Computed values

When a Ta_Mo center in 2H-moly disulfide (space group P6_3/mmc, No. 194) (2H polytype, at the measured lattice, charge -1, atom: S with 2 Mo at 2.41 Å and 1 Ta at 2.44 Å, 2.4 Å from the defect) is calculated with r2SCAN ΔSCF (remark: such values missed their lab check, which had only other elements), the ΔEB(S 2p) relative to the perfect crystal is -0.62 eV, the initial-state component of the sulfur 2p XPS chemical shift, referenced to the defect-free host is -0.70 eV and the core-hole screening component of the sulfur 2p XPS chemical shift vs. the defect-free crystal is 0.08 eV.

When gaseous SbH2I (name: dihydridoiodoantimony) is calculated with CCSD(T)//ωB97X-D3(BJ) (remark: not checked against measurements; probably a little low, as the bonds to iodine come out too short), the vertical electron affinity is 0.30 eV and the vertical electron detachment energy of the anion is 1.89 eV.

When an O vacancy with added H near the interface of amorphous SiO2 on amorphous InGaZnO4 (model 2) (5.7 Å into the amorphous SiO2 from interface 1) is calculated with r2SCAN meta-GGA (remark: one site in one model; the passivant doesn't stay bonded at the defect; its depth differs with its charge; this method missed its lab check), the O–H bond length in charge state +3 is 0.975 Å, the ν̃_harm(O-H), charge state +3 is 3500 cm-1, the O-H stretching-mode wavenumber including anharmonicity, charge state +3 is 3225 cm-1, the harmonic O–deuterium stretch wavenumber, q = +3 is 2548 cm-1 and the anharmonically corrected O-D stretch wavenumber for charge state +3 is 2403 cm-1.

When the gas-phase dissociation Al(SiMe3)Cl2⁻ → AlCl2 + SiMe3⁻ is calculated with ωB97M-V//ωB97X-D3(BJ) (remark: not checked against measurements), the dissociation energy at 0 K is 3.14 eV.

We ran transition-state theory on PBEsol on a single Ir adatom at an A step (with a square microfacet), with Ru in every second site of its edge, of Ir(111) (remark: the same calculation in r2SCAN+rVV10 missed its lab check on barriers; the added element's arrangement is assumed) and found that its Γ_hop per path for step descent at 25 °C is 1400 s⁻¹, its Γ_hop per path for step descent at 100 °C is 96000 s⁻¹, its Γ_hop per path for step descent at 250 °C is 1.2e+07 s⁻¹ and its Γ_hop per path for step descent at 400 °C is 1.8e+08 s⁻¹.

We ran r2SCAN+rVV10 on polar orthorhombic (Pca21) HfO2 ((101) film at +2% biaxial strain, uniform polarization reversal with the polar and spacer layers swapping roles) (remark: not checked against measurements; another path to the same state is lower) and found that its ferroelectric switching energy barrier is 76.9 meV per formula unit.

We ran transition-state theory on ωB97M-V//r2SCAN+rVV10 on Si2H6 adsorbed on a-Si2N2O surface with 1.7 NH2 nm⁻², 3.4 OH nm⁻² and 3.4 NH nm⁻² (1.18 nm² of surface per supercell) (remark: not checked against measurements; one patch of a glass that a learned potential made; the slab has a lower form) and found that its Arrhenius Ea for molecular desorption at 250 °C is 0.44 eV, its log10 of the molecular desorption rate constant in s⁻¹ at 150 °C is 10.4, its log10 of the molecular desorption rate constant in s⁻¹ at 250 °C is 11.5, its log10 of the molecular desorption rate constant in s⁻¹ at 350 °C is 12.1 and its log10 of the molecular desorption rate constant in s⁻¹ at 450 °C is 12.6.

When C54 TiSi2 with As substituted on Si sites at the (113) twin boundary (Si-site substitution at a distance of 2.7 Å from the boundary plane, 0.72 nm² per solute atom, lattice parameters ordered a < b < c) is calculated with r2SCAN meta-GGA (remark: not checked against measurements), the segregation energy E_seg (zero: solute substituting in bulk TiSi2, negative: bound) is 0.01 eV.